Simulation summary

We ran HSE12 on trigonal SrMnTeO6 (11-20) [No. 149] (5.1 Å film) (remark: doubtful: it includes the strain energy of another functional's geometry) and found that its surface energy is 1.15 J/m2.
When the (11-20) surface of InGa3P3As [R3m] (5.9 Å film) is calculated with HISS (remark: doubtful: it includes the strain energy of another functional's geometry), the surface energy is 0.82 J/m2.
When trigonal Co2Ag (10-11) [No. 164] (8.9 Å film) is calculated with MACE-MPA-0 (machine-learned potential), the surface energy is 1.17 J/m2.
When monoclinic FeNiSe4 (010) [No. 14] (11.6 Å film) is calculated with BEEF-vdW (remark: doubtful: it includes the strain energy of another functional's geometry), the surface energy is 0.39 J/m2.
We ran GGA-PBEsol on tetragonal ZrCoGe (001) [No. 129] (12.8 Å film) and found that its surface energy is 1.48 J/m2.
When monoclinic Sc6Se2S3 (010) [No. 12] (11.0 Å film) is calculated with r²SCAN, the surface energy is 1.05 J/m2.
When monoclinic CsAuSe3 (001) [No. 15] (10.6 Å film) is calculated with GGA-PBEsol, the surface energy is 0.13 J/m2.
When cubic Ni2CuSb (110) [No. 225] (4.2 Å film) is calculated with BLYP, the surface energy is 0.69 J/m2.
When rhombohedral Ag3Al4 (11-20) [No. 166] (7.4 Å film) is calculated with GGA-PBEsol, the surface energy is 1.12 J/m2.
When rhombohedral AlBiS2 (11-20) [No. 166] (8.7 Å film) is calculated with r²SCAN, the surface energy is 0.54 J/m2.
When monoclinic BaCuSn (010) [No. 12] (4.4 Å film) is calculated with HSE (remark: doubtful: it includes the strain energy of another functional's geometry), the surface energy is 0.74 J/m2.
When the (11-20) surface of BaCuZn2 [R3m] (6.5 Å film) is calculated with r²SCAN, the surface energy is 0.72 J/m2.